Within r²SCAN, Sr2Pd4ZnSi3 [P-4m2] is found to have a near-Fermi-level density of states (DOS, window half-width ≈ 0.4 eV) of 0.475 states/eV per atom.
A neutral Se vacancy (next to 3 Cu and 1 Si) in Cu2SiSe3 [Imm2] (30-atom cell) was studied in HSEsol, where its near-Fermi-level density of states (DOS, window half-width ≈ 0.4 eV) equals 0.014 states/eV per atom.
Within GGA-PBEsol, the Al_Mg defect in hexagonal MgCa5 [P-6m2] (1 out of 4) is found to have a near-Fermi-level density of states (DOS, window half-width ≈ 0.4 eV) of 1.195 states/eV per atom.
The In_Ge defect (next to 1 Ge and 3 Si) in trigonal SnGeSi4 [P3m1] (1 out of 6) was studied in optB86b-vdW, where its near-Fermi-level density of states (DOS, window half-width ≈ 0.4 eV) equals 0.099 states/eV per atom.
Within mBEEF, the In_Ga defect in orthorhombic GaRh6Mn [Pmmm] (1 out of 4) is found to have a near-Fermi-level density of states (DOS, window half-width ≈ 0.4 eV) of 0.917 states/eV per atom, a total magnetic moment per cell of 0.001 μ_B and a highest spin moment of any atom of 3.603 μ_B.
Within GAM, rhombohedral Co3Fe5 [R-3m] is found to have a near-Fermi-level density of states (DOS, window half-width ≈ 0.4 eV) of 0.477 states/eV per atom, an electron spin polarization in an energy window around E_F of -42.68 % and a highest spin moment of any atom of 2.883 μ_B.
Within r²SCAN, monoclinic NiTa8B6 [C2/m] (far configuration) is found to have a near-Fermi-level density of states (DOS, window half-width ≈ 0.4 eV) of 0.393 states/eV per atom and a pair association energy (negative favors association) of -0.339 eV.
Within r²SCAN, a neutral Hf-on-Pd antisite (site 3 of 4) in LaHf2Pd9 [P4/mmm] (24-atom cell) is found to have a near-Fermi-level density of states (DOS, window half-width ≈ 0.4 eV) of 0.407 states/eV per atom.